Calculated properties

Q: What does DFT (LDA) give for Sb-doped polar orthorhombic Hf₀.₅Zr₀.₅O₂ (Pca2₁) with Sb on 18.8% of cation sites and charge-compensating vacancies on 4.69% of O sites (at zero stress, single quasirandom Hf₁₃Zr₁₃Sb₆O₆₁ supercell without domain walls, tensor axes: 1 long axis, 3 along P (P = 0 in fluorite)) (remark: not checked against measurements; uncertain, as one strain is very soft)?
A: The piezoelectric constant d33 is -1.8 pm/V, the piezoelectric constant d31 is -2.5 pm/V, the piezoelectric constant d32 is -2.6 pm/V, the piezoelectric constant d15 is -4.4 pm/V and the piezoelectric constant d24 is 6.2 pm/V.

Q: What does DFT-r2SCAN give for interstitial C next to O at an interstitial site in 4H-carborundum (space group P6₃mc) (4H polytype, charge +1, Cs symmetry, atom: the defect's O, with 1 C and 2 Si as neighbours)?
A: The single-atom (Einstein) wavenumber (stiffest axis, with all other atoms held) is 962 cm-1, the single-atom (Einstein) wavenumber (middle axis, with all other atoms held) is 680 cm-1 and the single-atom (Einstein) wavenumber (softest axis, with all other atoms held) is 308 cm-1.

Q: What does HSE06 ΔSCF on r2SCAN+rVV10 geometries give for an As atom (bonded to 3 H, and to Zn of the surface) of intact adsorbed AsH3 on bare amorphous InGaZnO4 (coverage 0.86 per nm²) (remark: its lab check passed, but had no case like this; one small patch, and a learned potential made the glass; its calibration, in a metal, may not carry over)?
A: The core-level As 3d5/2 binding energy (from the vacuum level of the adsorbate-free surface, calibrated to one measured line) is 49.77 eV.

Q: What does optB88-vdW//rev-vdW-DF2 give for the dissociation of adsorbed MoO₂Br₂ into adsorbed MoO₂Br and Br on O-precovered Mo(110) (6.2 O atoms per nm²) (in-plane cell area 1.12 nm²) (remark: the same calculation in rev-vdW-DF2 missed its lab check on clean surfaces' barriers; the layer rearranges into a higher form than its reference, and a lower one may exist; it may split as it lands)?
A: The activation barrier from the adsorbed reactant is 0.36 eV.

Task: estimate the DFT-r2SCAN result for crystalline Si₃Ge (P-4m2) with 2.5×10²⁰ cm⁻³ of As impurities at 0.694% Si-site occupancy (ordered alloy, periodic array of neutral dopants, site beside 2 Si and 2 Ge, at the undoped r2SCAN lattice, site symmetry mm2) (remark: not checked against measurements; another form is close in energy, and other methods may prefer it).
Answer: mean nearest-neighbor distance of As 2.457 Å, shortest nearest-neighbor distance of As 2.427 Å, longest nearest-neighbor distance of As 2.486 Å, displacement of As from the lattice site 0.00 Å and mean nearest-neighbor distance of the replaced atom in the undoped host 2.379 Å

Q: What does a mean-field microkinetic model on RPBE//rev-vdW-DF2 (worse than guessing on published processes) give for RhSi thermal ALD with sequential [RhCl(CO)₂]2 and Si₂H₆ pulses on Si-terminated RhSi(011) (MnP-type cell with b < a < c) (doses: 10 Pa for 2 s then 100 Pa for 10 s, with 5 s purges) (remark: this model missed its lab check; growth from the precursor alone may be false; the model has no sink for the precursor's carbon, so any that stays limits growth; some by-products' volatility is assumed; saturation is unsure, as dense layers rebuild the surface; self-limited growth; the amount may depend on the film's assumed reach)?
A: The net Rh growth per cycle (200 °C) is 6.8 atoms/nm², the net Si growth per cycle (200 °C) is 6.8 atoms/nm², the net Rh growth per cycle (300 °C) is 8.3 atoms/nm², the net Si growth per cycle (300 °C) is 8.5 atoms/nm², the net Rh growth per cycle (400 °C) is 12 atoms/nm² and the net Si growth per cycle (400 °C) is 12 atoms/nm².

Task: estimate the r2SCAN+rVV10 result for a 4-atom ruthenium nucleus on the clean α-MoO₃(010) surface (unreacted on the surface) (remark: this method missed its lab check; an atom lies within the surface).
Answer: energy of the heaped or upright form less the flat-lying form 0.94 eV

Q: What does RPBE give for interstitial O at the prismatic ⟨a⟩ edge dislocation in Co (space group P63/mmc) (Burgers vector 1/3⟨11-20⟩, line along [0001], glide plane (1-100), one defect per 8.2 Å of line)?
A: The distance from O to its nearest atom (in the bulk) is 1.93 Å, the Löwdin charge of O (in the bulk) is -0.89 e and the Hirshfeld moment of O (in the bulk) is 0.18 μB.

Q: What does rev-vdW-DF2//r2SCAN+rVV10 give for the reaction BH3(g) → BH2* + H* (dissociative adsorption) at the two atoms of one dimer (bare Si and bare Si) on clean, fully strained Si₀.₂₅Ge₀.₇₅(001)-2×1, lattice-matched in plane to Si (strain −3.0%) (A = 2.36 nm² per surface cell) (remark: r2SCAN+rVV10 missed its lab check on barriers; one random arrangement of the alloy)?
A: The activation barrier (from the adsorbed state) is 0.08 eV, the transition-state energy (relative to the separated reactants) is -1.75 eV and the reverse barrier is 0.04 eV.

Task: estimate the optB88-vdW on rev-vdW-DF2 geometries result for an ordered monolayer of the carboxylic acid C5H10O2 (R-COOH → RCOO* + H*, R = butyl, H* on a surface anion) on clean (-111) surface of monoclinic ZrO₂ (molecular coverage 2.25 nm⁻², 1 per periodic cell) (remark: this kind of calculation missed its lab check; such changes were mostly too negative).
Answer: change in work function on coating (the step in the vacuum level, with no band bending) -1.38 eV

Q: What does ωB97M-V//ωB97X-D3(BJ) give for gaseous Fe(CO)2(NH3) (name: amminedicarbonyliron) (remark: not checked against measurements; spin-contaminated; a ground state's spin is unsure)?
A: The adiabatic electron affinity is 0.18 eV.

Q: What does scalar-relativistic r2SCAN give for an isolated B⁰–P⁰ atom pair (unrestricted formalism, lowest electronic state obtained) (remark: spin-contaminated, so the true ground state's may differ)?
A: The net number of unpaired spins (0.15 Å apart) is 0.00.

Task: estimate the DFT-HSE06 result for near-interface N vacancy in Si₃N₄/Si(111) (distance to interface 2 = 3.6 Å, in a-Si₃N₄, Si coordination number 3) (remark: one site in one model).
Answer: net spin moment (charge state -1) 0.00 μB and shortest distance across the vacancy, Si-Si (charge state -1) 2.59 Å

Task: estimate the PBEsol ΔSCF on r2SCAN+rVV10 geometries result for a C atom (bonded to 3 H and Al, and to Al of the surface; one of 3 alike) of intact adsorbed AlMe3 on clean (0001) face of Al₂O₃ in the alpha phase (adsorbate coverage of 0.73 per nm²) (remark: not checked against measurements; at best metastable, as a reacted form is lower).
Answer: core-level C 1s binding-energy shift (relative to C bonded to 3 H and Al in gaseous AlMe3) 0.12 eV

Task: estimate the PBE0-D3(BJ)/SMD//B3LYP-D4 result for the cleavage of the Si-Cl bond in SiCl₃-Cl by aqueous F⁻ (3 extra explicit H2O, [etchant] = 1 M, associative pathway) (remark: this method missed its lab check; in ωB97M-V/SMD it lies below a neighboring minimum, so is no barrier from that side).
Answer: Gibbs energy of the first transition state relative to the separated reactants (Si-F forms, 25 °C) 46.3 kJ/mol

Task: estimate the r2SCAN on r2SCAN+rVV10 geometries result for a surface Cu atom (bonded to O, and to Cl of the adsorbate; 0.7 Å below the adsorbate-free surface's top heavy atom; one of 3 alike) beside the adsorbed product of the step HfCl4 → HfCl3* + Cl* on clean Cu₂O(111) surface (adsorbate coverage of 0.81 per nm²) (remark: another termination may be more stable; the surface is metastable, as it has a lower form; the product may have lower forms; less sure, as electrons probably drifted into a level that the hole pulls down).
Answer: Bader charge of Cu (with the core hole, counting its charge) 1.06 e

Q: What does DFT (LDA) give for wurtzite AlN with Zn on 8.33% of the cation sites and Hf on 8.33% of the cation sites ((0001) film at 0% biaxial strain, one quasi-random Al40Zn4Hf4N48 cell, single domain) (remark: not checked against measurements)?
A: The piezoelectric constant e33 is 1.93 C/m², the piezoelectric constant e31 is -0.73 C/m², the piezoelectric constant e15 is -0.35 C/m² and the piezoelectric constant e31,f of a clamped film is -1.49 C/m².

Q: What does r2SCAN+rVV10 give for TMSDMA on the clean Ti(0001) surface (intact molecule, surface coverage 0.84 nm^-2) (remark: the slab's magnetism is unchecked; the slab's magnetism is probably much exaggerated; at best metastable, as a reacted form is lower in r2SCAN+rVV10)?
A: The work function change on adsorption is -1.10 eV and the magnitude of the adsorbate's Hirshfeld spin moment is 0.66 μB.

Task: estimate the transition-state theory on optB88-vdW//r2SCAN+rVV10 result for the reaction Ru(EtCp)2 → C14H17Ru* + H* (by C-H scission; Ru(EtCp)2 = bis(ethylcyclopentadienyl)ruthenium) at a full inhibitor layer of 2,2,6,6-tetramethyl-3,5-heptanedione (enol) (bound by Hthd → C11H19O2* + ½ H2; 1.9 per nm²), less one molecule per cell, on clean Ru(0001) surface (lateral cell area 1.57 nm², under 10 Pa of gas) (remark: not checked against measurements; the inhibitors move aside, over an unknown barrier; with estimated vibrations).
Answer: Arrhenius activation energy of the reaction from the adsorbed state (250 °C) 0.89 eV, log10 of the rate constant of the reaction from the adsorbed state in s⁻¹ (250 °C) 4.5, log10 of the reverse rate constant in s⁻¹ (250 °C) 6.8 and log10 of the reaction probability per collision (250 °C) -0.1

Q: What does ωB97X-D3(BJ) give for gaseous MoO2⁺ (doublet, cation of: molybdenum dioxide)?
A: The zero-point energy is 0.159 eV.

Task: estimate the rev-vdW-DF2 result for the cyclo-C(CCH₃)CCHCHCH adsorption structure on NiSi(111) with Ni/Si surface termination.
Answer: net Bader charge on the adsorbate -1.85 e, work function change on adsorption (one adsorbate per 1.16 nm²) -0.53 eV and highest harmonic wavenumber of the adsorbate 3135 cm-1

Q: What does rev-vdW-DF2 give for CH₃C(C)(CH₃)NH₂ adsorbed on the Ir (111) facet?
A: The shortest bond from adsorbate C to surface Ir is 1.98 Å, the shortest bond from adsorbate N to surface Ir is 2.16 Å, the longest C-C bond length within the adsorbate is 1.53 Å and the C-N bond length within the adsorbate is 1.52 Å.

Q: What does r2SCAN+rVV10 give for a free-standing (100) film of 6 cation layers cut from cubic (Fm-3m) HfO2 (bare, held to its symmetry) (remark: this method missed its lab check; keeps its phase only while its symmetry is held)?
A: The change from the bulk in the spacing between cation layers 1 and 2 (counted from the surface, mean of both faces) is -2.9 %, the change from the bulk in the spacing between cation layers 2 and 3 (counted from the surface, mean of both faces) is 0.9 % and the change from the bulk in the spacing between cation layers 3 and 4 (counted from the surface, mean of both faces) is -0.3 %.

Task: estimate the HSE06 ΔSCF result for a Si atom (bonded to 1 O at 1.65 Å and 3 C at 1.87 to 1.91 Å; 0.7 Å into the 4H-SiC from the interface at the Si face (0001) of 4H-SiC) in a stack of model 4 of a 4H-SiC slab with SiO₂-covered polar surfaces (remark: atoms' shifts narrowly missed their lab check; one small model of the interface; the frozen core made Si's shifts 12% too large in test molecules).
Answer: core-level Si 2p binding-energy shift (relative to the mean line inside the 4H-SiC) 0.62 eV